Task: estimate the r2SCAN meta-GGA result for a (10-11) slab of Sc3Pt (P63/mmc, No. 194) (remark: perhaps lowered by a distortion).
Answer: surface energy 1.28 J/m²

Task: estimate the DFT (PBEsol) result for a (111) slab of TaNi2Ru (P4/mmm, No. 123) (non-spin-polarized).
Answer: surface energy 2.69 J/m²

Q: What does r2SCAN meta-GGA give for a (001) slab of Mg4TiO5 (I4/mmm, No. 139)?
A: The surface energy is 0.88 J/m².

Task: estimate the r2SCAN meta-GGA result for a (110) slab of BiAuO3 (Pbcm, No. 57).
Answer: surface energy 0.41 J/m²

Task: estimate the r2SCAN meta-GGA result for a (401) slab of YHf2WRe5 (Cmcm, No. 63).
Answer: surface energy 2.96 J/m²

Q: What does r²SCAN+U+rVV10 give for a (201) slab of CuNbO3 (C2/m, No. 12)?
A: The surface energy is 0.96 J/m².

Task: estimate the r2SCAN meta-GGA result for a (001) slab of La2Ti3O9 (P2/m, No. 10).
Answer: surface energy 1.19 J/m²

Task: estimate the r2SCAN meta-GGA result for a (010) slab of ZrTiSi3Se (Cmcm, No. 63).
Answer: surface energy 0.11 J/m²

Q: What does r2SCAN meta-GGA give for the (110) surface of half-Heusler MnCoSb (F-43m)?
A: The surface energy is 1.40 J/m².

Q: What does r2SCAN meta-GGA give for a (110) slab of Fe7Co8Al (Pm-3m, No. 221)?
A: The surface energy is 2.67 J/m².

Q: What does r2SCAN meta-GGA give for the (01-18) surface of SrCa3Zr16C12N8 (R-3m)?
A: The surface energy is 1.76 J/m².

Task: estimate the r2SCAN meta-GGA result for the (131) surface of Li2SrSiO4 (Ama2) (remark: perhaps lowered by a distortion).
Answer: surface energy 1.06 J/m²